Computed values

| compound | space group | system | theory | remark | result |
|---|---|---|---|---|---|
| ordered Hf0.5Zr0.5O2 | Pc | F–La complex (F_{O}–La_{Zr}), polar orthorhombic phase, Hf and Zr in alternate (001) planes, charge +1, spin 1/2, on the O site with 2 Hf and 1 Zr at a mean 2.11 Å, about C1 symmetry, nucleus: Hf with 7 O at 2.01 to 2.33 Å, 2.09 Å from the atom with the most spin | HSE06 | a lower, rearranged state exists | Voronoi atomic spin population ρ -0.012 electrons; s-orbital spin population in the atom's PAW sphere -0.001 electrons; local p-channel spin population (PAW-sphere projection) -0.001 electrons; d-orbital spin population in the atom's PAW sphere -0.011 electrons |
| gas-phase ion-pair formation e⁻ + TeH(OtBu) → TeH⁻ + OtBu⁺ (rearranged) + e⁻ | - | - | ωB97M-V//ωB97X-D3(BJ) | not checked against measurements | thermochemical reaction threshold ΔE(0 K) 5.89 eV |
| W replacing Si near the interface of a SiO2 overlayer on Si3N4 | - | mixed N/O coordination (1 N, 3 O), 1.2 Å inside a-SiO2 from interface 2 | TASK | one site in one model; the same calculation in HSE06 missed its lab check | effective U for charge state +1 2.08 eV |
| interstitial oxygen in amorphous indium gallium zinc oxide (In:Ga:Zn = 1:3:2) | - | charge 0, as a peroxide ion, with O bonded to Ga at 1.94 Å, Ga at 2.12 Å, and O bonded to Zn at 2.02 Å, Ga at 2.16 Å, Zn at 2.19 Å | r2SCAN | a learned potential made the glass | r(O–O) 1.487 Å; highest local vibrational mode frequency of the defect (harmonic, frozen host) 876 1/cm; ⟨q_Bader⟩ of those O atoms -0.71 e |
| cubic rocksalt (B1) AlN with gallium and yttrium substituting 16.7% and 16.7% of the cations, respectively | - | no applied stress, one SQS realization with cell contents Al32Ga8Y8N48 | r2SCAN | not checked against measurements | a lattice parameter 4.259 Å |
| β-Ga2O3 | - | Mg–S complex (Mg_{Ga}–S_{O}), charge +3, at a 6-fold site of Ga and a 3-fold site of O, C1 symmetry, local vibrational mode: the highest of 2, mainly a stretch of O-S | r2SCAN | its lab check passed, but had no case like this; may lie within the host's longitudinal optical band | isotopic shift of the harmonic frequency on replacing the defect's ³²S with ³⁴S -7.2 1/cm; Δω_harm (¹⁶O → ¹⁸O at an O site 1.60 Å from the defect S) -26.4 1/cm |
| OsAl | Pm-3m | Cd migration by the vacancy mechanism, on Al's site, paired with a vacancy of Al, rich limits set by the pure elements or spontaneous vacancies, ignoring other compounds | PBEsol on r2SCAN geometries | the same calculation in r2SCAN missed its lab check; an upper bound; diffusion in real samples may be far faster | Os-rich activation energy for diffusion via equilibrium vacancies 5.61 eV; Al-rich activation energy for diffusion via equilibrium vacancies 6.32 eV |
| bixbyite In2O3 | - | Al–Mo complex (Al_{In}–Mo_{In}), charge +1, spin 1, on the In site with 6 O at a mean 2.18 Å and the In site with 6 O at a mean 2.19 Å, about C1 symmetry, nucleus: In with 6 O at 2.13 to 2.26 Å, 3.39 Å from the atom with the most spin | PBEsol on HSE06 geometries | not a gapped ground state in this method; rough, as it's sensitive to the k-mesh; the isotropic part lacks core polarization | A_iso(¹¹⁵In) 111 MHz; axial component of the ¹¹⁵In hyperfine tensor, (A∥ − a_iso)/2 2.32 MHz |